Within r2SCAN meta-GGA, ScMgRhPt (F-43m) is found to have a magnetic moment of 0.00 μB per atom.
LaIn3Te4 (Pm-3m) was studied in r2SCAN+rVV10, where its heat of formation equals -0.77 eV per atom.
Within r2SCAN+rVV10, RbCdAs (P4/nmm) is found to have a crystallographic density Dx of 5.24 g cm⁻³, an energy relative to competing phases of -97 meV atom⁻¹ and a cohesion energy of 2.28 eV per atom.
Within r2SCAN meta-GGA, ellisite (Tl3AsS3) (R3m) is found to have a magnetic moment of 0.00 μB per atom.
Within an independent-particle absorption spectrum (r2SCAN+rVV10, shifted to HSE06's gap), WSi2P4 (P6_3/mmc) is found to have a birefringence Δn at 589 nm of 0.015, an index of refraction at 589 nm of 3.62 and a computed absorption onset relative to the band gap of 0.00 eV.
Within HSE06 hybrid DFT, NaUO3F (R3m) is found to have a computed Eg of 3.55 eV.
PtBeSi (F-43m) was studied in r2SCAN meta-GGA, where its atomic volume equals 14.3 Å³/atom.
Within r2SCAN+rVV10, ZrCuSiAs-type LaZnAsO (P4/nmm) is found to have a crystallographic density Dx of 6.54 g cm⁻³, an energy relative to competing phases of -135 meV atom⁻¹ and a cohesion energy of 5.06 eV per atom.
Within r2SCAN+rVV10, Li2CuAl (R-3m) is found to have an atomic volume of 13.7 Å³/atom.
DyNbN2 (P63/mmc) was studied in PBEsol, quasi-harmonic to first order, where its average linear thermal expansion coefficient at 300 K (PBEsol) equals 5.3 ppm/°C, its PBEsol mean coefficient of linear thermal expansion (CLTE) between 300 and 1000 K equals 6.4 ppm/°C and its average Grüneisen parameter at 300 K (PBEsol) equals 1.50.
Within r2SCAN meta-GGA, K3H2 (P-3m1) is found to have a lowest plasma energy ħω_p over all polarisations of 0.14 eV, an α_sol (flat surface) of 66 %, a Q_LSP (−ε′/ε″) at 633 nm of 0.00, an optical reflectance for 633 nm light of 13 % and a visible light transmittance of a film 10 nm thick of 71 %.
Within isotropic Eliashberg theory in PBEsol, Ac2Cu2I (P-6m2) is found to have an isotropic Eliashberg Tc of 0.1 K.
BaSrCu4O4 (I-4m2) was studied in r2SCAN meta-GGA, where its heat of formation equals -1.50 eV per atom.
Within PBEsol with the coupling to phonons, Nb3AuB4 (P-6m2) is found to have a Sommerfeld coefficient of 14.81 mJ/(mol K²).
Within r2SCAN+rVV10, Tl2TiS2 (P-3m1) is found to have a crystallographic density Dx of 7.69 g cm⁻³, an energy relative to competing phases of 53 meV atom⁻¹, a cohesion energy of 4.09 eV per atom and a DOS(EF) of 0.67 per eV per atom.
Cs6CdTe4 (P6_3mc) was studied in r2SCAN+rVV10, where its frequency of the lowest Γ-point optical mode equals 27 cm^-1, its highest zone-centre vibrational frequency including the LO shift equals 132 cm^-1 and its mean polar phonon frequency equals 70 cm^-1.
Within r2SCAN meta-GGA, Nb8C7 (P4_332) is found to have a magnetic moment of 0.00 μB per atom.
SrLaTi2O6 (I-42m) was studied in r2SCAN meta-GGA (remark: the magnetic order is undecided), where its largest atomic magnetic moment equals 0.12 μ_B, its magnetization equals 0.03 T, its absolute DOS spin polarization at EF equals 7 % and its E(lowest non-FM order) − E(FM) equals 2 meV per magnetic atom.
strontium metaborate (C2/c) (temperature: 300) was studied in r2SCAN meta-GGA, where its max. principal κL (300 K, BTE, r2SCAN) equals 9.64 W/mK, its minimum over directions of the r2SCAN lattice thermal conductivity (LTC) at 300 K equals 1.83 W/mK, its lattice thermal conductivity anisotropy κ_max/κ_min at 300 K (r2SCAN) equals 5.3, its isotopically pure average lattice thermal conductivity at 300 K (r2SCAN, BTE) equals 5.01 W/mK, its mode-averaged phonon linewidth normalized by frequency at 300 K with the r2SCAN meta-GGA equals 5.2 % and its fraction of the phonon thermal conductivity carried by interband tunneling at 300 K (r2SCAN BTE) equals 6 %.
half-Heusler lithium zinc phosphide was studied in a fit to the RPA's screening (on r2SCAN's bands), where its screening wave vector equals 1.24 Å⁻¹.
Within r2SCAN+rVV10, Y2C2I (C2/m) is found to have an α_sol (flat surface) of 59 %, a Q_LSP (−ε′/ε″) at 633 nm of 0.00, an optical reflectance for 633 nm light of 36 %, a visible light transmittance of a film 10 nm thick of 58 %, a variation of reflectance R with polarisation at 633 nm of 17 points and an imaginary part of the interband dielectric function averaged over 800–2500 nm of 11.0.
TlFeS2 (I-4m2) was studied in r2SCAN+rVV10, where its conduction-band effective mass equals 1.63 m₀.
Within r2SCAN meta-GGA, aluminum diboride (P6/mmm) is found to have a room-temperature resistivity of 4.0 uOhm cm.
Within vdW-DF2, gamma-glycine (Gly) is found to have a magnetic moment of 0.00 μB per atom.
Rb2AgVSe4 (Fddd) was studied in r2SCAN+rVV10, where its computed Eg equals 1.26 eV.
Within the learned potential PET-MAD, at its own relaxed structure and not DFT's, BaPd2As4 (I4/mmm) is found to have an equilibrium volume predicted by a machine-learned interatomic potential of 23.74 Å³/atom, a formation energy ΔEf with structures relaxed and evaluated by a machine-learned interatomic potential of -0.561 eV per atom and a formation energy with respect to competing phases, with relaxations and energies from the same ML interatomic potential of 121 meV atom⁻¹.
Within r2SCAN+rVV10, Tl2NiSe2 (Pbam) is found to have a crystallographic density Dx of 8.70 g cm⁻³, an energy relative to competing phases of 7 meV atom⁻¹, a cohesion energy of 3.40 eV per atom and a DOS(EF) of 0.05 per eV per atom.
Within r2SCAN meta-GGA, α-LiSiON is found to have a conduction-band effective mass of 0.52 m₀.
Within DFT (PBEsol), RhPdH2 (P4/nmm) is found to have an atomic volume of 8.2 Å³/atom.
Within r2SCAN meta-GGA, CaNi2Si (P6_3/mmc) is found to have a smallest principal value of the phonon-limited resistivity tensor at 300 K of 8.48 uOhm cm, a ρ_max/ρ_min over crystal directions of 5.92, a ρph(77 K) from Ziman's formula with r2SCAN of 1.57 uOhm cm, a phonon-limited (1/ρ)(dρ/dT) at T = 300 K from r2SCAN of 0.37 % per K, an electron transport lifetime τtr at 300 K (Drude model, r2SCAN) of 13.3 fs and a plasma energy ħω_p (r2SCAN) of 5.60 eV.
Ca3GaAs3 (Pnma) was studied in r2SCAN meta-GGA, where its heat of formation equals -1.20 eV per atom.
Within r2SCAN+rVV10, Nd3ThN4 (Pm-3m) (remark: 4f moments left out) is found to have a magnetic moment of 0.00 μB per atom.